Simulation summary

1. zincblende AlP(1 1 0) surface, slab thickness = 3.9 Å: DFT (PBEsol) ionisation energy 6.05 eV
2. Pb3S2Se(1 0 0) surface (Imm2), slab thickness = 8.6 Å: WC ionisation energy 4.71 eV
3. InGaNAs, (11-20) surface slab, ~7 Å thick, indexed on the ordered crystal's axes: HSEsol (remark: doubtful: this k-mesh is coarse for a metal) ionisation energy 4.91 eV
4. InAl2As2Sb(0 1 0) surface (Imm2), slab thickness = 8.5 Å: DFT (PBEsol) ionisation energy 4.72 eV